Calculated properties

Compound, System, Theory, Remark, Defect-induced increase in the s-electron population of the atom's sphere
amorphous 2:1:1 indium-gallium-zinc oxide, "Ga atom (with a share of the trapped electrons; neighbours O at 1.86, 1.88 and 2.03 Å; nearest metal Ga at 2.48 Å; 1.64 Å from the defect) at an O vacancy holding one H (charge -1; as H on metal; the missing O was bonded to 1 In, 2 Ga and 1 Zn; nearest metals Ga at 1.6 Å, Ga at 1.6 Å, Zn at 2.1 Å, In at 2.1 Å and In at 3.7 Å)", r²SCAN, "a learned potential made the glass; it may ionize in a larger cell; metals trap two of the electrons, and in HSE06 such forms are almost never as stable as charge +1", 0.13